HSE06-D3(BJ)//r²SCAN+rVV10 with a CCSD(T) cluster correction predicts that the etch step (*O)SiF3 + FNO(g) → *ONO + SiF4(g) (FNO breaking the last Si-O back bond; once the site has reacted with 2 HF) on amorphous SiO2 with 4.1 F per nm² (at the Si that starts bonded to F at 1.56, F at 1.57, F at 1.57 and O at 1.60 Å, whose 1.60 Å bond breaks, 1.45 nm² cell) (remark: not checked against measurements; one patch of a glass that a learned potential made; one site of one small amorphous model; the surface is metastable, as it has a lower form) has an adsorption energy before reaction (negative if bound) of -0.37 eV, a reaction energy (from the separated reactants to the separated products) of 0.25 eV and a reaction energy (from the separated reactants to the adsorbed products, before desorption) of 0.09 eV.